When a Ga atom (bonded to 4 O; 2.52 Å from the defect) at interstitial H (charge -1; as H on metal; nearest metals In at 1.8 Å, Ga at 2.2 Å, Ga at 2.5 Å, Ga at 2.7 Å and In at 2.8 Å) in amorphous In-Ga-Zn-O (In:Ga:Zn = 1:4:1) is calculated with r2SCAN (remark: such values missed their lab check; a learned potential made the glass; usually not the lowest form at this charge; includes a lasting rearrangement of the glass), the nuclear quadrupole coupling constant C_Q of ⁷¹Ga is 17.3 MHz and the η (EFG) is 0.58. We ran LAK on r2SCAN geometries on a Ga atom (with a share of the trapped electrons; neighbours O at 1.89, 1.93 and 1.96 Å; H at 2.13 Å; nearest metal Ga at 2.51 Å; 1.59 Å from the defect) at an O vacancy holding one H (charge -1; as H on metal; the missing O was bonded to 3 Ga; nearest metals Ga at 1.6 Å, Ga at 2.1 Å, Ga at 2.2 Å, Zn at 3.2 Å and Ga at 3.6 Å) in amorphous Ga-Zn oxide (Ga:Zn = 5:1) (remark: such values missed their lab check; a learned potential made the glass; metals trap two of the electrons) and found that its nuclear quadrupole coupling constant C_Q of ⁷¹Ga is -21.8 MHz and its η (EFG) is 0.68.